DFT results

Li2HfTeO6 (Pnn2) / derived from the RPA on the volume (on r²SCAN's orbitals) / theoretical density from the RPA equilibrium volume 6.17 g/cc